r2SCAN run on ZnMnCr in Imm2 finished: incompressibility = 93 GPa
r2SCAN run on Co11Dy3B4 in P6/mmm finished: n(Dy 5d) per atom summed over filled states = 2.3, DOS-weighted average of E − EF over occupied Dy 5d states = -2.89 eV, n(Co 3d) per atom summed over filled states = 7.8, DOS-weighted average of E − EF over occupied Co 3d states = -2.47 eV, n(B 2p) per atom summed over filled states = 2.7, DOS-weighted average of E − EF over occupied B 2p states = -4.07 eV
r2SCAN+rVV10 run on ZrTe in P4/nmm finished: resistivity–mean free path product along the worst axis = 89.3 ×10⁻¹⁶ Ω m²
r2SCAN+rVV10 run on ZnMg2Cl6 in P-31m finished: ΔHf = -1.95 eV per atom
r2SCAN+U shifted to the HSE06 gap run on CrCaAs2O7 in P21/c finished: refractive index at 589 nm at 34° to the c axis = 1.80, n (λ = 589 nm, E at 55° to a) = 1.80, nb(589 nm) = 1.82
r2SCAN run on GaRh4HfMg2 in P4/mmm finished: electric field gradient Vzz at Ga = 0.52 ×10²¹ V/m², (Vxx − Vyy)/Vzz at the Ga site = 0.00, modulus of the gallium nuclear quadrupole coupling e²Qq/h = 2.16 MHz, highest NQR transition frequency for Ga = 1.08 MHz
r2SCAN+rVV10 run on AuO2Cl in C2/c finished: hole density-of-states effective mass = 0.79 m_e, effective DOS Nv (T = 300 K) = 1.8e+19 cm⁻³, ΔE(VB1–VB2) = 0.30 eV
r2SCAN+rVV10 run on VPu2Tl3Se6 in C2/m finished: electronic density of states N(EF) with SO coupling = 0.33 per eV per atom